Calculated properties

a-InGaZnO₄ cooled at a rate of 3 × 10¹² K/s, Ga atom (neighbours O at 1.87, 1.89 and 1.91 Å; H at 1.56 Å; nearest metal In at 2.91 Å; 1.53 Å from the defect) at an O vacancy holding one H (charge +1; as H on metal; the missing O was bonded to 1 Ga and 2 Zn; nearest metals Ga at 1.5 Å, Zn at 2.0 Å, Zn at 2.6 Å, Ga at 2.9 Å and Ga at 2.9 Å) | LAK on r2SCAN geometries (remark: such values missed their lab check; a learned potential made the glass; includes a lasting rearrangement of the glass; the sign means little, as η is near 1) | C_Q(⁷¹Ga) 21.6 MHz | electric-field-gradient (EFG) asymmetry η 0.90